Computed values

Ca6P2NBr3 [C2/m] was studied in r2SCAN+rVV10, where its NN Ca–N separation equals 2.50 Å, its NN Ca–P separation equals 2.79 Å and its NN Ca–Br separation equals 3.07 Å.
Within r²SCAN, BaCoIrAs2 [I-4m2] is found to have a NN Co–As separation of 2.40 Å, a NN Ir–As separation of 2.40 Å and a NN Ba–As separation of 3.45 Å.
YbNiSn [Pnma] was studied in r²SCAN, where its NN Ni–Sn separation equals 2.60 Å and its NN Yb–Ni separation equals 2.96 Å.
Within r²SCAN, Ta2Pd3Pt4 [C2/m] is found to have a NN Pd–Pt separation of 2.73 Å, a NN Ta–Pd separation of 2.75 Å and a minimum Pt–Pt interatomic distance of 2.77 Å.
Li6VO5Cl [F-43m] was studied in r²SCAN, where its NN V–O separation equals 1.70 Å, its NN Li–O separation equals 1.93 Å and its NN Li–Cl separation equals 2.97 Å.
stringhamite (CaCuSiO4·H2O) was studied in r²SCAN, where its NN H–O separation equals 0.98 Å, its NN Si–O separation equals 1.62 Å, its NN Cu–O separation equals 1.91 Å and its NN Ca–O separation equals 2.32 Å.
Within r²SCAN, Sc5Ni2Ga5 [C2/m] is found to have a NN Ni–Ga separation of 2.42 Å, a minimum Ga–Ga interatomic distance of 2.64 Å and a NN Sc–Ni separation of 2.64 Å.
Within r²SCAN, PtSe2 [Pnma] is found to have a NN Pt–Se separation of 2.51 Å.